DFT results

According to SevenNet-l3i5 (machine-learned potential), Ba2Cu2MnO2Se2 in I4/mmm (remark: without LO-TO splitting) has a maximum zone-center phonon frequency (no LO-TO splitting) of 368 cm^-1.
At the MACE-MPA-0 (machine-learned potential) level, Ni4SnSi3 in Cmm2 (remark: doubtful: it relaxed to a cell whose proportions differ from the given one's by over 8%; without LO-TO splitting) shows a maximum zone-center phonon frequency (no LO-TO splitting) of 311 cm^-1.
At the HSE12s level, LaAu3Al2 in P6/mmm, #191 (remark: without LO-TO splitting) shows a maximum zone-center phonon frequency (no LO-TO splitting) of 309 cm^-1.
According to MACE-MPA-0 (machine-learned potential), Zr6PtAl2 in P-62m, #189 (remark: without LO-TO splitting) has a maximum zone-center phonon frequency (no LO-TO splitting) of 234 cm^-1.